First-principles data

When HfCo6Ge6 in P6/mmm (+2.4% biaxial strain in the (0001) plane) is calculated with PET-OMat-S (machine-learned potential), the volume per atom is 14 Å³/atom.

When Pt2InAs in No. 31 is calculated with GGA-PBEsol, the volume per atom is 18 Å³/atom.

When Pd5InAs in No. 123 (under biaxial strain of -1.5% in the (001) plane) is calculated with GGA-PBEsol, the volume per atom is 16 Å³/atom.

When FePdNi in Imm2 (-1% uniaxial strain along [010]) is calculated with MACE-MPA-0 (machine-learned potential), the volume per atom is 13 Å³/atom.